Calculated properties

r²SCAN+rVV10 run on a shorted capacitor of wurtzite AlN (0001) between O-ended IrO2(101) electrodes, 8 cation planes thick, rutile IrO2 strained to fit the film, single domain, polarized from bottom to top, with one N moved from the film's outermost layer into the electrode at the bottom interface, one per 50 Å², neutral cell, planes counted from the interface that the polarization points away from (remark: not checked against measurements; an electrode reconstructed; the vacancy moved or changed its form; the defect is spread over several sites) finished: ΔE_band relative to EF at cation plane no. 7 (defective − defect-free) = 0.03 eV, ΔE_band relative to EF at cation plane no. 8 (defective − defect-free) = 0.01 eV
r²SCAN+rVV10 run on short-circuited IrO2(100)/Pca2_1-Hf0.5Zr0.5O2(001)/IrO2(100) heterostructure with each electrode terminated by its O plane, 8 cation planes thick, ordered alloy, rutile IrO2 strained to fit the film, abrupt single-domain model, polarization counted from cubic fluorite, polarized from bottom to top, with one O moved from the film's outermost layer into the electrode at the bottom interface, one per 79 Å², neutral cell, planes counted from the interface that the polarization points away from (remark: not checked against measurements; the defect is spread over several sites; the film became distorted at an interface) finished: ΔE_band relative to EF at cation plane no. 7 (defective − defect-free) = -0.12 eV, ΔE_band relative to EF at cation plane no. 8 (defective − defect-free) = -0.07 eV